Simulation summary

La2AgCu in Amm2, orthorhombic was studied in SG4, where its D(E) averaged from about 0.2 eV below to about 0.2 eV above EF equals 0.927 states/eV per atom and its avg. Fermi velocity vF equals 2.607 10⁵ m/s.
Within hybrid DFT (HSE06), InAu2Sb in R-3m, rhombohedral is found to have a D(E) averaged from about 0.2 eV below to about 0.2 eV above EF of 0.383 states/eV per atom and an avg. Fermi velocity vF of 12.53 10⁵ m/s.